Within r2SCAN meta-GGA, C on the Si site adjacent to a vacancy on the Si sublattice in zinc-blende SiGe (an ordered alloy) (remark: C_Si–v_Si(+2) can rearrange into a lower defect; C_Si–v_Si can rearrange into a lower defect; at or just beyond a band edge in HSE06) is found to have an E(2+/+) - E_VBM of -0.27 eV.
Al on Si's site in Ag2ZnSiS4 (Pmn21) was studied in r2SCAN with HSE06 band edges, where its E(0/−) - E_VBM equals 0.53 eV and its E_CBM - E(0/−) equals 2.01 eV.